compound, case, theory, remark, "Q_Bader(C), q = -2 [e]"
ZnSe, C_Zn, r²SCAN, this charge state isn't settled, -0.88